DFT results

r2SCAN+rVV10 run on alpha-Bi₂Te₃, Si-on-Te substitution, on the 6c site with 3 Bi + 2 Te neighbours at a mean 3.36 Å finished: nearest-neighbour Si–Te distance, charge state +4 = 2.64 Å, Si off-site displacement, q = +4 = 2.21 Å, nearest-neighbour Si–Te distance, charge state 0 = 2.65 Å, Si off-site displacement, q = 0 = 0.26 Å
PBEsol on HSE06 geometries run on baddeleyite (ZrO₂), Cl-on-O substitution next to an Al-on-Zr substitution, charge -1, spin 1/2, on the O site with 3 Zr at a mean 2.09 Å, about C1 symmetry, nucleus: Zr with 7 O at 2.07 to 2.27 Å, 3.19 Å from the atom with the most spin (remark: not checked against measurements) finished: C_Q(⁹¹Zr) = -12.4 MHz